Computed values

- LaNiPdGe₂ (I4̄m2): r2SCAN meta-GGA Re(ε) at 633 nm 4.1, ε″(633 nm) 11